Calculated properties

Formula	Space group	System	Functional	Magnetic moment of Ge (in the lowest state) [μB]	Relaxation volume (in the lowest state) [Å³]	Shortest Ge-Ta distance (in the lowest state) [Å]	Shortest Ge-C distance (in the lowest state) [Å]
Ta2C (tantalum hemicarbide)	P-3m1, #164	Ge diffusion via vacancies, replacing tantalum, with a tantalum-site vacancy as its partner	r²SCAN	0	-1.7	2.68	2.99